DFT results

According to r2SCAN+rVV10, the reaction MoO2Cl2 → MoOCl2* + O* (dissociative adsorption) on clean ruthenium (0001) surface (surface supercell of 1.01 nm²) (remark: not checked against measurements; other bonds change too) has an overall reaction energy, from the separated reactants to the product of -3.71 eV.

According to rev-vdW-DF2 on r2SCAN+rVV10 geometries, the reaction Zn-O + H2O → Zn-OH + H-O of one molecule with one Zn-O bond in a-InGaZnO₄ (at one 1.99 Å bond picked for a low product, with the attacked Zn bonded to 4 O, and the leaving O to 1 Ga, 1 Zn and 1 In at angles of 100° and 116° to the bond) (remark: the same calculation in r2SCAN+rVV10 missed its lab check on reaction energies; a learned potential made the glass; other bonds change too; the search is unsure in glasses with a metal; the molecule falls apart with no barrier; includes a lasting rearrangement of the glass) has an overall reaction energy from the free gas molecule and guest-free glass to the product (negative if downhill) of -0.32 eV.

According to HSE06-D3(BJ)//r2SCAN+rVV10, the reaction O-H* + HfI4 → O-HfI3* + HI at a full inhibitor layer of butylphosphonic acid (bound by BuPO3H2 + OH* → PC4H10O3* + H2O; 3.3 per nm²) on amorphous HfO₂ with 6.7 OH/nm² (supercell area of 1.19 nm²) (remark: not checked against measurements; one patch of a glass that a learned potential made) has a ΔE_rxn (separated reactants → separated products) of -0.98 eV.

At the RPBE//rev-vdW-DF2 level, CH₂CHC(O)CCHC* → CHCHC(O)CCHC* + H* on Mo(110) (remark: not checked against measurements) shows a reaction energy with each species adsorbed separately of -0.45 eV.

At the r2SCAN on r2SCAN+rVV10 geometries level, the reaction Si-CH3 + NH3 → Si-NH2 + CH4 of one molecule with one Si-CH3 bond in organosilicate glass (SiCOH) with CH3/Si = 1 (Si₂₂C₂₂O₃₃H₆₆ model) (scission of one 1.84 Å bond chosen for its low-lying transition state, with 3 O and 1 C around the attacked silicon and 3 H and 1 Si around the leaving carbon, whose other bonds lie 110°, 111° and 113° from it) (remark: the same calculation in r2SCAN+rVV10 missed its lab check on reaction energies; the glass is a bond-switching model) shows a reaction energy (relative to the gas-phase molecule and pristine glass, by-product in the gas phase, negative if exothermic) of -0.77 eV.

According to HSE06-D3(BJ)//r2SCAN+rVV10, the reaction N-H* + Ru(tmm)(CO)3 → N-Ru(CO)3(tmm·H)* (with one of the surface's NH2 pulled off it and onto the Ru in the product's settled form, so that the unit has no bond to the surface; Ru(tmm)(CO)3 = tricarbonyl(trimethylenemethane)ruthenium) on AlN(0001), with NH2 on three in four of the top Al atoms and NH3 on the rest (1.00 nm² cell) (remark: not checked against measurements; a product has no bond to the surface, and might desorb; other bonds change too; the polar slab has an unscreened field) has a reaction energy from the separated reactants to the adsorbed products, with the surface annealed of 1.57 eV.

At the rev-vdW-DF2//r2SCAN+rVV10 level, the etch step (*Ge)2(*GeF)GeF → (*Ge)2GeF2 + *Ge (F moving from its neighbour; once the site has reacted with 1 F2) on clean Ge(100)-p(2×2) with buckled dimers (cell area 1.28 nm²) (remark: not checked against measurements) shows a reaction energy of 0.99 eV.

According to r2SCAN+rVV10//rev-vdW-DF2, the elementary step N₂H₄* → NH₂NH* + H* on NH-covered Ir(111) with 3.9 preadsorbed NH per nm² (1.03 nm² surface supercell) (remark: not checked against measurements; the layer has a lower arrangement that the search missed; the search may have missed a lower arrangement of the layer) has a reaction energy with each species adsorbed separately of -0.03 eV.

According to optB88-vdW//rev-vdW-DF2, cyclo[CCH(O)CHCHCHCH](ads) + O(ads) → cyclo[CCCH(O)CHCHCH](ads) + OH(ads) on Rh(211) (remark: not checked against measurements) has a reaction energy with each species adsorbed separately of -0.17 eV.

According to optB88-vdW//rev-vdW-DF2, bromine transfer from adsorbed Al(CH₃CH(CH₂)CH₃)Br to the Al-terminated Al₃Ta(110) surface leaving adsorbed Al(CH₃CH(CH₂)CH₃) (remark: this method puts whole depositions too far uphill) has a reaction energy with each species adsorbed separately of 0.39 eV.

At the r2SCAN+rVV10//rev-vdW-DF2 level, the reaction PCH3* → CH3* + P* on Al-terminated θ-CuAl2(001) (remark: not checked against measurements) shows a reaction energy with each species adsorbed separately of -0.37 eV.

According to rev-vdW-DF2, the reaction ZrI4* + SiCl3* → ZrI3* + SiCl3I* on Si-terminated ZrSi2(021) (axes c < a < b) (remark: this method puts whole depositions too far uphill) has a reaction energy with each species adsorbed separately of 0.85 eV.

At the RPBE//rev-vdW-DF2 level, the reaction IrH(PF3)2* → IrH(PF3)* + PF3* on Si-terminated IrSi(011) (axes b < a < c) (remark: this method puts whole depositions too far uphill) shows a reaction energy with each species adsorbed separately of 0.27 eV.

At the optB88-vdW//rev-vdW-DF2 level, the elementary step SiH₂* → SiH* + H* at the Ni/Si-terminated (111) surface of NiSi (remark: not checked against measurements) shows a reaction energy with each species adsorbed separately of -0.81 eV.

At the r2SCAN+rVV10 level, the reaction Hf(OtBu)4 → Hf(OtBu)3* + OtBu* (with further changes of bonds; Hf(OtBu)4 = tetrakis(tert-butoxo)hafnium) on Cu₂O(100) with 5.6 bridging OH per 100 Å² (model for the native oxide on copper) (supercell area of 1.43 nm²) (remark: not checked against measurements; other bonds change too) shows a reaction energy from the separated reactants to the adsorbed products, with the surface annealed of -1.49 eV.

At the RPBE//rev-vdW-DF2 level, CH₃CH(OH)CH₂NCH₂* dissociation to CH₃CH(O)CH₂NCH₂* + H* on Ni-terminated δ-Ni₂Si(100) (cell axes ordered b < a < c) (remark: not checked against measurements) shows a reaction energy with each species adsorbed separately of -0.26 eV.

At the ωB97M-V//r2SCAN+rVV10 level, the ligand transfer F* + BCl3 → Cl* + BFCl2, which hands Cl to the added Al atom (originally bonded to 5 F; already with 2 Cl in place of as many F) on α-AlF3(01-12) with one added AlF3 unit (1.92 nm² cell) (remark: not checked against measurements; a state may be metastable) shows an energy of reaction from isolated reactants to desorbed products, with the surface in its most stable structure found of -0.22 eV.

According to RPBE//rev-vdW-DF2, SiHOCH(CH₂N(CH₃)₂)(CH₃)* → dmap* + SiH* on Ni(111) (dmap: 1-dimethylamino-2-propoxide) (remark: not checked against measurements) has a reaction energy with each species adsorbed separately of 0.50 eV.

According to optB88-vdW//rev-vdW-DF2, the surface reaction Al(N(CH₃)₂)3Cl(ads) → Al(N(CH₃)₂)3(ads) + Cl(ads) on Al₃Ti(110) with Al termination (remark: this method puts whole depositions too far uphill) has a reaction energy with each species adsorbed separately of -0.06 eV.

At the PBE0-D3(BJ) on r2SCAN+rVV10 geometries level, the reaction Si-F + HBr → Si-Br + HF of one molecule with one Si-F bond in FSG (SiOF) with 7 at.% F (modeled as Si₃₆F₈O₆₈) (one representative site, reacting bond 1.58 Å, attacked Si coordinated by F (1.58 Å) and 3 O (1.60, 1.60, 1.63 Å), leaving F by 1 Si) (remark: the same calculation in r2SCAN+rVV10 missed its lab check on reaction energies; the glass is a bond-switching model) shows a reaction energy (relative to the gas-phase molecule and pristine glass, by-product in the gas phase, negative if exothermic) of 0.59 eV.

At the r2SCAN+rVV10//rev-vdW-DF2 level, H loss from Ta(NH₂)F* to give Ta(NH)F* and H* on the N-terminated (10-11) facet of epsilon-TaN (remark: this method puts whole depositions too far uphill) shows a reaction energy with each species adsorbed separately of -0.98 eV.

According to HSE06-D3(BJ)//r2SCAN+rVV10, the reaction PH2* → PH* + H* (decomposition of an adsorbed fragment; the group's H moves to a surface C atom that is two bonds from its site) at two neighbouring atoms of a step's edge (C-PH2 and bare C) on H-precovered 4H-SiC(0001) surface with bilayer steps, bare only where the reaction needs open sites (surface supercell of 2.62 nm²) (remark: not checked against measurements) has a net energy change on reaction, ΔE of -1.09 eV.

At the r2SCAN+rVV10//rev-vdW-DF2 level, SiH₃SiH₂(ads) → SiH₃(ads) + SiH₂(ads) on NiSi₂(111) with Si termination (remark: not checked against measurements) shows a reaction energy with each species adsorbed separately of -0.34 eV.

According to r2SCAN+rVV10, the reaction Hf(MeCp)2Me(OMe) → Hf(MeCp)2(OMe)* + Me* (Hf(MeCp)2Me(OMe) = methoxo(methyl)bis(methylcyclopentadienyl)hafnium) on hydroxylated m-ZrO₂(-111), bridging OH coverage 4.5 nm⁻² (supercell area of 1.33 nm²) (remark: not checked against measurements) has a ΔE, separated reactants → adsorbed products of -1.45 eV.

At the optB88-vdW//r2SCAN+rVV10 level, the reaction [S]* + SiH(NMe2)3 → NMe2* + [S]SiH(NMe2)2* (SiH(NMe2)3 = tris(dimethylamino)silane) at a full inhibitor layer of butanethiol (bound by BuSH → C4H9* + S* + ½ H2; 2.7 per nm²) on clean (110) surface of tungsten (supercell area of 1.48 nm²) (remark: not checked against measurements; the separated products may be too high) shows a ΔE_rxn (separated reactants → separated products) of 3.34 eV.

According to RPBE//r2SCAN+rVV10, the reaction CH3* + H* → CH4(g) (recombinative desorption) at two bonded surface atoms (Ga-CH3 and N-H) on otherwise clean Al₀.₂₅Ga₀.₇₅N(10-10) surface (surface supercell of 1.29 nm²) (remark: not checked against measurements; one random arrangement of the alloy) has a reaction energy to the separated products of 1.13 eV, a surface reaction energy excluding product desorption of 1.24 eV and a desorption energy of the gaseous product of -0.11 eV.

At the r2SCAN+rVV10//rev-vdW-DF2 level, the reaction Hf(N(CH3)2)* → Hf(CH3NCH2)* + H* on Hf/N-terminated HfN(100) (remark: this method puts whole depositions too far uphill; the program warned about an electronic state) shows a reaction energy with each species adsorbed separately of -0.28 eV.

At the rev-vdW-DF2 level, conversion of the ring species cyclo[CH(SiH)CHCHCHCH]* to cyclo[CH(Si)CHCHCHCH]* with release of H* onto Co/Si-terminated CoSi₂(110) (remark: not checked against measurements) shows a reaction energy with each species adsorbed separately of 0.03 eV.

According to rev-vdW-DF2 on r2SCAN+rVV10 geometries, the reaction Si-O + H2O → Si-OH + H-O of one molecule with one Si-O bond in amorphous Si2N2O (at one 1.63 Å bond picked for a low transition state, with the attacked Si bonded to 3 O and 1 N, and the leaving O to 2 Si at an angle of 122° to the bond) (remark: the same calculation in r2SCAN+rVV10 missed its lab check on reaction energies; a learned potential made the glass; the attacked bond doesn't fully break) has an overall reaction energy from the free gas molecule and guest-free glass to the product (negative if downhill) of -0.45 eV.

At the rev-vdW-DF2//r2SCAN+rVV10 level, the reaction HfCp(NMe2)3 → Hf(C5H5)(NMe2)2* + NMe2* (opening one of the surface's Si-O bonds; HfCp(NMe2)3 = (cyclopentadienyl)tris(dimethylamido)hafnium) on SiO₂ (amorphous, Si-CH₃ surface density 4.1/nm²) (supercell area of 1.45 nm²) (remark: not checked against measurements; may include the release of crowding strain; one patch of a glass that a learned potential made; the slab may have a lower form) shows a ΔE, separated reactants → adsorbed products of -0.21 eV.

According to r2SCAN+rVV10//rev-vdW-DF2, the surface reaction Al(N(CH₃)₂)2F(ads) → Al(N(CH₃)₂)2(ads) + F(ads) on RuAl(100) with Al termination (remark: this method puts whole depositions too far uphill) has a reaction energy with each species adsorbed separately of 1.19 eV.

According to r2SCAN+rVV10//rev-vdW-DF2, CH₃N(C)CH₂* → CH₃N(C)CH* + H* on Co(0001) (remark: not checked against measurements) has a reaction energy with each species adsorbed separately of -0.10 eV.